Simulation summary

Q: What does harmonic transition-state theory on RPBE//rev-vdW-DF2 give for the loss of one Br atom from adsorbed SiBr3CH3 to the Mo(110) surface, leaving SiBr2CH3* and Br* (remark: further bonds break past the saddle; the reactant is unbound in this method, so this means little)?
A: The log10 k_fwd (s⁻¹) at 200 °C is 12.4, the log10 k_fwd (s⁻¹) at 300 °C is 12.5 and the log10 k_fwd (s⁻¹) at 400 °C is 12.6.

Q: What does harmonic transition-state theory on RPBE//rev-vdW-DF2 give for the reaction CH3OH* → CH3* + OH* on Ru(10-11)?
A: The log10 k_fwd (s⁻¹) at 200 °C is -2.8, the log10 k_fwd (s⁻¹) at 300 °C is -0.1, the log10 k_fwd (s⁻¹) at 400 °C is 1.8, the log10 of the reverse rate coefficient in s⁻¹ per surface site at 300 °C, for unit coverages of the reacting species is -8.3 and the base-10 logarithm of the reactive sticking coefficient at 300 °C is -14.6.

Q: What does harmonic transition-state theory on RPBE//rev-vdW-DF2 give for the reaction step from RhF6* and BH2* to RhF5* and BH2F* on the Rh(111) facet (remark: further bonds break past the saddle)?
A: The log₁₀(k_1/s⁻¹), forward step, per site with θ = 1 for each adsorbed reactant, T = 200 °C is 7.9, the log₁₀(k_1/s⁻¹), forward step, per site with θ = 1 for each adsorbed reactant, T = 300 °C is 8.8, the log₁₀(k_1/s⁻¹), forward step, per site with θ = 1 for each adsorbed reactant, T = 400 °C is 9.4 and the log10 of the reverse rate coefficient in s⁻¹ per surface site at 300 °C, for unit coverages of the reacting species is 1.5.